Within vdW-DF, aluminum bismuth sulfide (AlBiS) (Cmc21, #36) is found to have a theoretical Eg of 0.00 eV.
AlGaNb2O8 (Cm) was studied in DFT (PBEsol), where its theoretical Eg equals 3.48 eV.
Within rev-vdW-DF2, hafnium tin platinum sulfide (HfSnPt2S8) (P2/m, #10) is found to have a theoretical Eg of 0.81 eV.
intermetallic CrRu3 (Pm-3m, #221) (+2.4% uniaxial strain parallel to [001]) was studied in hybrid DFT (HSE06), where its theoretical Eg equals 0.00 eV.
ordered Mn8Sn0.5Ge0.5 (C2/m, #12) was studied in DFT (LDA), where its theoretical Eg equals 0.00 eV.
Within hybrid DFT (HSE06), ordered BeAl0.5Ga0.5SiAs3 (P1, #1) is found to have a theoretical Eg of 1.67 eV.
Within DFT (PBEsol), intermetallic Co2Ir2CuRu2 (Pm, #6) (same cell size and shape as Co2Ni2CuRu2) is found to have a theoretical Eg of 0.00 eV.
Within HLE17, Pb2SeBr2 (R-3m) (-3.6% uniaxial strain along [1-100]) is found to have a theoretical Eg of 2.27 eV.